Within DFT (PBE), ordered Hf₀.₅Ti₀.₅O₂ [P2₁, No. 4] (under uniaxial strain of -0.5% in the [100] direction) is found to have a volume of 10.8 A^3/atom.